Calculated properties

## VAu2 (Cmcm), +3.6% biaxial strain in the (010) plane
optB86b-vdW results
density of states within about 0.4 eV of the Fermi level: 0.955 states/eV per atom
largest spin moment on one atom: 1.932 μB

## Y2Pd3ZnSi4 (P-4m2, tetragonal), (001) in-plane biaxial strain of +1%
DFT-r2SCAN results
strain normal to the (001) plane: -1.256 %

## LaYO3 (R-3, rhombohedral), R-3 ordering, 50% unlike pairs
DFT-r2SCAN results
remark: doubtful: a label or description may not fit the structure that was computed
energy relative to the R-3 order with 61% unlike pairs: 29.56 meV/atom

## Hg2ZnSb2 (P3m1, trigonal), (0001) in-plane biaxial strain of +0.5%
DFT-HSE06 results
calculated band gap: 0.0 eV